Within CCSD(T)//ωB97X-D3(BJ), the SnO + O⁻ channel of DEA to gaseous SnO2 (remark: not checked against measurements) is found to have a thermochemical threshold energy at 0 K of 1.04 eV.
The reaction La-O + H2O → La-OH + H-O of one molecule with one La-O bond in amorphous LaAlO3 (at one 2.48 Å bond picked as typical, with the attacked La bonded to 8 O, and the leaving O to 4 La at angles of 94°, 98° and 147° to the bond) was studied in transition-state theory on r2SCAN+rVV10 (remark: not checked against measurements; a learned potential made the glass; other bonds change too; the attacked bond doesn't fully break; no tunnelling or back reaction), where its log10 of the prefactor in s⁻¹ (including the zero-point term, 25 °C) equals 14.4, its log10 of the prefactor in s⁻¹ (including the zero-point term, 400 °C) equals 13.6 and its log10 of the prefactor in s⁻¹ (including the zero-point term, 900 °C) equals 13.4.